DFT results

Q: What does transition-state theory on rev-vdW-DF2//r2SCAN+rVV10 give for MoCl5 adsorbed on a full inhibitor layer of (3-aminopropyl)triethoxysilane (bound by APTES → SiC7H18NO2* + C2H5O*; 1.3 per nm²) on bare (110) face of tungsten (supercell area of 1.48 nm²) (remark: not checked against measurements; the adsorbed precursor is ionized, so this holds only at about one per cell; the reference layer relaxed to a lower form; with estimated vibrations)?
A: The Arrhenius activation energy of molecular desorption (400 °C) is 2.07 eV, the log10 of the rate constant of molecular desorption in s⁻¹ (250 °C) is -3.2, the log10 of the rate constant of molecular desorption in s⁻¹ (400 °C) is 1.3 and the log10 of the rate constant of molecular desorption in s⁻¹ (550 °C) is 4.1.

Q: What does transition-state theory on r2SCAN+rVV10 give for HfCl4 adsorbed on a full inhibitor layer of 1,2-ethanedithiol (bound by ethanedithiol + OH* → C2H5S2* + H2O; 3.3 per nm²) on a-HfO2 with an OH site density of 6.7 sites/nm² (supercell area of 1.19 nm²) (remark: not checked against measurements; one patch of a glass that a learned potential made; with estimated vibrations)?
A: The Arrhenius activation energy of molecular desorption (250 °C) is 1.13 eV, the log10 of the prefactor of molecular desorption in s⁻¹ (250 °C) is 18.2, the log10 of the rate constant of molecular desorption in s⁻¹ (150 °C) is 4.8, the log10 of the rate constant of molecular desorption in s⁻¹ (250 °C) is 7.4 and the log10 of the rate constant of molecular desorption in s⁻¹ (350 °C) is 9.1.

Task: estimate the transition-state theory on r2SCAN+rVV10 result for (ethylcyclopentadienyl)(pyrrolyl)ruthenium adsorbed on a full inhibitor layer of (dimethylamino)trimethylsilane (bound by SiMe3(NMe2) + H* → SiC3H9* + C2H7N; 2.8 per nm²), less one molecule per cell, on amorphous SiO2 with 4.1 OH per nm² (1.45 nm² cell) (remark: not checked against measurements; one patch of a glass that a learned potential made; the slab has a lower form; with estimated vibrations).
Answer: Arrhenius activation energy of molecular desorption (250 °C) 0.62 eV, log10 of the prefactor of molecular desorption in s⁻¹ (250 °C) 18.0, log10 of the rate constant of molecular desorption in s⁻¹ (150 °C) 10.5, log10 of the rate constant of molecular desorption in s⁻¹ (250 °C) 11.9 and log10 of the rate constant of molecular desorption in s⁻¹ (350 °C) 12.9

Task: estimate the transition-state theory on rev-vdW-DF2//r2SCAN+rVV10 result for HfCl4 adsorbed on a full inhibitor layer of acetone (bound by acetone → C3H5O* + ½ H2; 4.4 per nm²) on bare (0001) face of ruthenium (supercell area of 1.57 nm²) (remark: not checked against measurements; it binds more strongly between the inhibitors; rates may be too high at low temperature; the inhibitors move aside, over an unknown barrier; with estimated vibrations).
Answer: Arrhenius activation energy of molecular desorption (250 °C) 0.49 eV, log10 of the rate constant of molecular desorption in s⁻¹ (150 °C) 11.8 and log10 of the rate constant of molecular desorption in s⁻¹ (250 °C) 12.9

Q: What does transition-state theory on optB88-vdW//r2SCAN+rVV10 give for trimethylgallium adsorbed on a full inhibitor layer of aniline (bound by aniline → C6H6N* + ½ H2; 4.5 per nm²) on pristine TiN(100) (supercell area of 1.78 nm²) (remark: not checked against measurements; with estimated vibrations)?
A: The Arrhenius activation energy of molecular desorption (250 °C) is 0.44 eV, the log10 of the rate constant of molecular desorption in s⁻¹ (150 °C) is 10.9, the log10 of the rate constant of molecular desorption in s⁻¹ (250 °C) is 11.9 and the log10 of the rate constant of molecular desorption in s⁻¹ (350 °C) is 12.6.